Calculated properties

compound; system; theory; distance between the central Pt atom and a coordinating H atom [Å]; shortest central atom–ligand distance d(Pt–C) [Å]; maximum Pt–C distance (central atom to ligand) [Å]; narrowest C–Pt–C angle [°]; largest C–Pt–C bond angle [°]; minimum bond angle θ(C–Pt–H) [°]
gaseous PtHMe3⁺; doublet, cation of: hydridotrimethylplatinum; ωB97X-D3(BJ); 1.510; 2.015; 2.138; 92; 137; 91